Within MACE-MPA-0 (machine-learned potential), platinum diphosphide [C2/c] is found to have a polycrystalline shear modulus in the Voigt-Reuss-Hill approximation of 84.16 GPa, an E_Hill of 214.6 GPa, a νH of 0.275, a longitudinal sound speed in the polycrystalline material of 5.688 km s⁻¹, a polycrystalline transverse sound velocity of 3.169 km s⁻¹ and a Debye temperature ΘD from the average sound velocity of 408.8 K.

TaNbC [P3m1] (+2% uniaxial strain along [1-100], other dimensions held) was studied in DFT (PBEsol), where its average nearest-neighbor distance equals 2.183 Å, its minimum distance from C to its nearest neighbors equals 2.182 Å and its longest C–neighbour distance in the first coordination sphere equals 2.208 Å.

GeSnO₂ [P4mm] was studied in HSE06@PBE, where its calculated band gap Eg equals 1.34 eV.

Ti5C2N3 [C2/m] (+1.5% biaxial strain in the (001) plane, other dimensions held) was studied in LAK, where its density of states within about 0.2 eV of the Fermi energy equals 0.343 states/eV per atom.

Within PBE+U, FeZn₃Cr₈O₁₆ [Pmm2] is found to have a unit-cell parameter a of 6.024 Å, a lattice parameter b of 6.030 Å and a cell parameter along the c axis of 8.423 Å.

Within DFT (PBEsol), K2SnBr6 [P21/c] (-1.5% biaxial strain in the (001) plane) (remark: doubtful) is found to have a mh* (harmonic average over directions) of 2.829 m0.

Within DFT (PBEsol), WVN₂ [P3̄m1] is found to have a density ρ of 11.82 g/cm^3, an average nearest-neighbor distance of 2.091 Å, a unit-cell parameter a of 2.787 Å, a cell parameter along the c axis of 5.491 Å and an average nearest-neighbor distance at the 6-coordinate V site of 2.067 Å.

Within PET-OMAD-S (machine-learned potential), cubic LAO (-1.5% strain applied along the [111] axis) (remark: without LO-TO splitting) is found to have an ω_max(Γ) of 666 cm⁻¹.

Within DFT (PBEsol), Sr₂Pb₂ZrSnTi₂O₁₂ [I4mm] (-1% (110) biaxial strain) is found to have a strain energy per atom of 2.517 meV/atom and an average in-plane normal stress (+ tensile, − compressive) of -2.897 GPa.

ZrTi₂MoSi₈ [C222] was studied in SevenNet-0 (machine-learned potential) (remark: without LO-TO splitting), where its ω_max(Γ) equals 344 cm⁻¹.

Cd₅HgS₆ [P3m1] was studied in PET-OMat-S (machine-learned potential), where its heat of formation equals -0.56 eV/atom.

Within DFT (PBEsol), Pt₂Si₃ [P6₃/mmc] (+2.4% biaxial strain parallel to (0001), zero out-of-plane strain) is found to have a density of states within about 0.2 eV of the Fermi energy of 0.330 states/eV per atom.

Within PET-OMat-S+D3(BJ) (machine-learned potential), In₅GaP₆ [Pm] (-3% strain applied along the [010] axis) is found to have a strain energy per atom of 6.332 meV/atom and a uniaxial normal stress (compression negative) of -2.794 GPa.

chromium(III) telluride [P3̄1c] (+3% biaxial strain parallel to (0001), zero out-of-plane strain) was studied in DFT (PBEsol), where its average nearest-neighbor distance equals 2.722 Å, its minimum distance from Te to its nearest neighbors equals 2.718 Å and its longest Te–neighbour distance in the first coordination sphere equals 2.763 Å.

Within AM05, a nanosheet of carbon (+2% in-plane uniaxial strain perpendicular to the shortest lattice vector) is found to have a wavenumber of the lowest-lying optical phonon at the Brillouin zone centre (negative if imaginary) of 878.3 cm⁻¹.

Within DFT (PBE), AuAlTe₂ [R3̄m] is found to have a density ρ of 8.093 g/cm^3, an average nearest-neighbor distance of 2.889 Å, a unit-cell parameter a of 4.115 Å, a cell parameter along the c axis of 20.11 Å and an average nearest-neighbor distance at the 6-coordinate Au site of 2.946 Å.